Compound & Symmetry & System & Functional & Remark & Energy relative to the unstrained cell [meV/atom] \\
\hline
rhombohedral Nb$_{2}$CN & R-3m, No. 166 & -2.25% biaxial strain parallel to (0001) & PBEsol & doubtful & 18.61 \\